First-principles data

crystal; symmetry; system; functional; remark; maximum zone-center phonon frequency (no LO-TO splitting) [cm⁻¹]
Lu₅TiZn₆; Immm; -; DFT-PBEsol; without LO-TO splitting; 199
UO3; P212121; -; DFT-r2SCAN; without LO-TO splitting; 796
InGaAl₅Sb₇; R3m; -; DFT-PBEsol; without LO-TO splitting; 324
ordered Mg₀.₇₅Zn₀.₂₅Se₀.₅Te₀.₅; R3m; -; DFT-PBEsol; without LO-TO splitting; 314
SrAg₃Ga; I4mm; -; MACE-MPA-0 (machine-learned potential); "doubtful: it relaxed to a cell whose proportions differ from the given one's by over 8%; without LO-TO splitting"; 157
AgAu3Ge; C2/c; -; DFT-PBEsol; without LO-TO splitting; 158
In2SnI6; R3; -; SevenNet-0+D3(BJ) (machine-learned potential); without LO-TO splitting; 172
V₆WFe; Amm2; -; SevenNet-l3i5 (machine-learned potential); without LO-TO splitting; 285
Au5PbGe; P4/mmm; -; HSEsol; without LO-TO splitting; 175
K₂CuCoH₆; P3̄m1; -; MACE-MPA-0 (machine-learned potential); without LO-TO splitting; 1652
GaAl₂P₃; P3m1; -1.6% uniaxial strain along [0001]; DFT-PBEsol; without LO-TO splitting; 450
TiNi₂Al₅; P2/m; -; EAM (force field); without LO-TO splitting; 343
UGa₂; P6/mmm; -; BEEF-vdW; "doubtful: the cell's symmetry or starting geometry may have kept it from a lower structure; without LO-TO splitting"; 172
Mg₃LiHg₂; P4/mmm; -; PET-OMat-S (machine-learned potential); without LO-TO splitting; 297
ordered In₀.₅Ga₀.₅As; P3m1; -; PET-OMat-S (machine-learned potential); without LO-TO splitting; 229
ordered Ge₀.₅Sn₀.₅S₀.₂₅Te₀.₇₅; P4mm; -; PET-OMat-S (machine-learned potential); without LO-TO splitting; 211
C₆H₂Br₂N₂O; P2₁2₁2₁; at 3 GPa; r²SCAN+D3(BJ); without LO-TO splitting; 3237
TiPt2Al; P4/mmm; -3% biaxial strain in the (001) plane; DFT-HSE06; without LO-TO splitting; 370
WCo2Ni2Al5; R3m; -; PET-OMat-S (machine-learned potential); without LO-TO splitting; 355
Zr2CoNiSi2; C2/m; -; DFT-PBEsol; without LO-TO splitting; 411
ScYO3; R-3; -; DFT-PBEsol; without LO-TO splitting; 611
Ti₂V₂C₃; R3̄m; -; DFT-PBEsol; without LO-TO splitting; 700
Ca₂Zn₃S₃Te₂; R3m; -; MACE-MPA-0 (machine-learned potential); without LO-TO splitting; 285
COSe; R3m; +4.5% biaxial strain in the (10-10) plane, other dimensions held; rVV10; without LO-TO splitting; 1916